First-principles data

HfMoN in P3m1 by PBEsol => DOS near EF (about ±0.4 eV) 0.343 states/eV per atom
SnZr2 in I4/mcm, neutral Zr vacancy (V(Zr)), calculated in a cell of 24 atoms by LDA => DOS near EF (about ±0.4 eV) 0.722 states/eV per atom
Au2Zr (100) surface in I4/mmm, thickness t = 7.1 Å by BEEF-vdW => calculated E_gap 0.00 eV
ZnZr2Mg2 in I4/mmm by PBEsol => DOS near EF (about ±0.2 eV) 0.690 states/eV per atom, VRH shear modulus G 34.86 GPa, Hill-averaged Young's modulus 89.83 GPa, second-order elastic constant C11 102.2 GPa, second-order elastic constant C12 60.61 GPa, second-order elastic constant C13 56.91 GPa